Calculated properties

DFT-HSE06 predicts that C3H10N9NaO5 (Pc, #7) has a computed E_gap of 4.08 eV.
r2SCAN+rVV10 predicts that C12H11N5O6S (P-1, #2) has a computed E_gap of 2.28 eV.
DFT-HSE06 predicts that CsCr3Se3 (P6_3/m, #176) has a computed E_gap of 1.68 eV.
DFT-r2SCAN predicts that Mg5CuIn4 (P4/mmm, #123) has a computed E_gap of 0.00 eV.
DFT-HSE06 gives SrFeF4 (I4/mcm, #140) a computed E_gap of 4.38 eV.
DFT-HSE06 gives Cs2HfI6 (Fm-3m, #225) a computed E_gap of 3.03 eV.
DFT-HSE06 gives YAu6Ga (C2/m, #12) a computed E_gap of 0.00 eV.
DFT-HSE06 predicts that LiFeWO4Cl (P21/m) has a computed E_gap of 3.44 eV.